Computed values

Formula, Symmetry, System, Theory, Remark, Result
CrMo3C2N2(11-20), P3m1, 4.2-Å-thick slab, PBEsol, -, average DOS within approximately ±0.2 eV of the Fermi level 0.699 states/eV per atom
Mg3Y3AuCu2(10-10), P-62m, 6.4-Å-thick slab, HSE06, -, average DOS within approximately ±0.2 eV of the Fermi level 0.779 states/eV per atom
WMoCr, P4/nmm, "(100) surface, 7.6 Å film", PBEsol, -, average DOS within approximately ±0.2 eV of the Fermi level 0.997 states/eV per atom
Hf4IrAu(110), P4/mmm, 4.6-Å-thick slab, HSE06, -, average DOS within approximately ±0.2 eV of the Fermi level 0.710 states/eV per atom
SrIr2CuGa4, R-3m, -, BEEF-vdW, -, average DOS within approximately ±0.2 eV of the Fermi level 0.452 states/eV per atom
Pt2Cu, P63/mmc, "(0001) surface, 19.7 Å film", HSE06, doubtful, average DOS within approximately ±0.2 eV of the Fermi level 0.559 states/eV per atom
Mg3Gd, Fm-3m, -, TASK, not the ground state, average DOS within approximately ±0.2 eV of the Fermi level 0.336 states/eV per atom; mean Fermi velocity ⟨v_F⟩ 6.643 10⁵ m/s; DOS spin polarization near E_F 26.87 %; largest atomic spin magnetic moment 6.981 Bohr magnetons
Ir3Cu4Al3, P2/m, -, PBEsol, -, average DOS within approximately ±0.2 eV of the Fermi level 0.475 states/eV per atom; modulus of rigidity (Hill average) 60.10 GPa; E_Hill 162.3 GPa; VRH Poisson's ratio 0.350; polycrystalline longitudinal elastic wave velocity v_l 4.816 km/s; aggregate shear-wave velocity V_S 2.311 km/s
Co, -, "film, in (0001) orientation,, approx. thickness 10 Å, Fe instead of the outermost Co", MS1, -, average DOS within approximately ±0.2 eV of the Fermi level 0.979 states/eV per atom; DOS spin polarization near E_F -69.57 %; largest atomic spin magnetic moment 2.710 Bohr magnetons
Ni2Si(10-10), P-62m, 11.1-Å-thick slab, HSE03, -, average DOS within approximately ±0.2 eV of the Fermi level 0.360 states/eV per atom
ScGe3(001), Cmcm, 3.8-Å-thick slab, r2SCAN, -, average DOS within approximately ±0.2 eV of the Fermi level 0.236 states/eV per atom
TaNbMoMn, P4mm, -, PBEsol+SOC, -, average DOS within approximately ±0.2 eV of the Fermi level 0.715 states/eV per atom
ScIrCoSn(110), F-43m, 4.4-Å-thick slab, r2SCAN, doubtful, average DOS within approximately ±0.2 eV of the Fermi level 0.543 states/eV per atom
GdRu2B2(010), Fddd, 8.9-Å-thick slab, HSE06, -, average DOS within approximately ±0.2 eV of the Fermi level 0.268 states/eV per atom; DOS spin polarization near E_F 8.90 %; largest atomic spin magnetic moment 7.085 Bohr magnetons
HfV2P(100), Cmcm, 8.3-Å-thick slab, PBEsol, -, average DOS within approximately ±0.2 eV of the Fermi level 0.863 states/eV per atom
CaAg2Ga, R-3m, -, LDA, -, average DOS within approximately ±0.2 eV of the Fermi level 0.384 states/eV per atom; mean Fermi velocity ⟨v_F⟩ 8.590 10⁵ m/s
In3PSb2(11-20), P-3m1, 8.0-Å-thick slab, HSE06, -, average DOS within approximately ±0.2 eV of the Fermi level 0.409 states/eV per atom
TiTaWRu(110), P4mm, 13.3-Å-thick slab, PBEsol, -, average DOS within approximately ±0.2 eV of the Fermi level 0.855 states/eV per atom
Y5GeTe4, -, "film, in (001) orientation,, approx. thickness 9 Å, La instead of the outermost Y", PBEsol, -, average DOS within approximately ±0.2 eV of the Fermi level 0.452 states/eV per atom
Ti2VSn, P4/mmm, "(110) surface, 7.0 Å film", HSE03, -, average DOS within approximately ±0.2 eV of the Fermi level 0.841 states/eV per atom
Zr3NbN4, R-3m, -, r2SCAN, -, average DOS within approximately ±0.2 eV of the Fermi level 0.365 states/eV per atom
PtCu, I41/amd, -, r²SCAN+SOC, -, average DOS within approximately ±0.2 eV of the Fermi level 0.676 states/eV per atom; mean Fermi velocity ⟨v_F⟩ 2.453 10⁵ m/s
Pd7CuAs2, I4/mmm, "(100) surface, 5.9 Å film", HSEsol, -, average DOS within approximately ±0.2 eV of the Fermi level 0.271 states/eV per atom
HfPo, P6_3/mmc, -, HSE06, -, average DOS within approximately ±0.2 eV of the Fermi level 0.278 states/eV per atom